First-principles data

[PBEsol] orthorhombic Al2IrHf [Cmcm, #63], (010) surface, film 19.1 angstroms in thickness: near-Fermi-level density of states (DOS, window half-width ≈ 0.2 eV) = 0.367 states/eV per atom
[LDA] tetragonal AgNbZr2 [P4/mmm, #123]: near-Fermi-level density of states (DOS, window half-width ≈ 0.2 eV) = 1.069 states/eV per atom, Fermi-surface average of v_F = 3.205 10⁵ m/s
[MS-PBEl] monoclinic Sn2TaS4Se2 [Cm, #8], 2D sheet, 1-layer: near-Fermi-level density of states (DOS, window half-width ≈ 0.2 eV) = 0.193 states/eV per atom
[HSE06] Ti2NbGe6, (001) film, about 14 Å thick ({0001} on the underlying hexagonal axes), with Zr for the outermost Ti: near-Fermi-level density of states (DOS, window half-width ≈ 0.2 eV) = 0.393 states/eV per atom
[r2SCAN+SOC] tetragonal Ga3V5 [I-4m2, #119], (100) surface, film 5.5 angstroms in thickness: near-Fermi-level density of states (DOS, window half-width ≈ 0.2 eV) = 1.014 states/eV per atom
[BEEF-vdW] TiRuAgAl [I-4m2], (100) surface, 7.5 Å film: near-Fermi-level density of states (DOS, window half-width ≈ 0.2 eV) = 0.580 states/eV per atom
[PBEsol] orthorhombic PdSrBa2 [Immm, #71], (010) surface, film 9.1 angstroms in thickness: near-Fermi-level density of states (DOS, window half-width ≈ 0.2 eV) = 1.082 states/eV per atom
[EV93] tetragonal Au8Ge [I4/mmm, #139], (110) surface, film 18.5 angstroms in thickness: near-Fermi-level density of states (DOS, window half-width ≈ 0.2 eV) = 0.354 states/eV per atom